Simulation summary

According to GGA-PBEsol, tetragonal Zr2FeIr2CoAl2 (space group #115) has a density of electronic states g(E) within roughly 0.2 eV on either side of the Fermi level of 0.329 states/eV per atom, a spin polarization near EF of -4.35 % and a maximum spin magnetic moment on a single atom of 0.955 μ_B.

According to r2SCAN meta-GGA, InGa3PNSb2 (space group Pmm2) has a density of electronic states g(E) within roughly 0.2 eV on either side of the Fermi level of 0.159 states/eV per atom.

According to r2SCAN meta-GGA, tetragonal BaNiPb3 (space group #107) has a density of electronic states g(E) within roughly 0.2 eV on either side of the Fermi level of 0.387 states/eV per atom, a G_Hill of 23.88 GPa, an isotropic Young's modulus in the Voigt–Reuss–Hill (VRH) scheme of 62.07 GPa, an elastic stiffness constant C11 of 83.28 GPa, an elastic stiffness constant C12 of 37.72 GPa and an elastic stiffness constant C13 of 35.08 GPa.

At the DFT-LDA level, MoRhNi2 (space group P4/mmm) shows a density of electronic states g(E) within roughly 0.2 eV on either side of the Fermi level of 1.392 states/eV per atom, an average vF of 2.238 10⁵ m/s and a maximum spin magnetic moment on a single atom of 0.000 μ_B.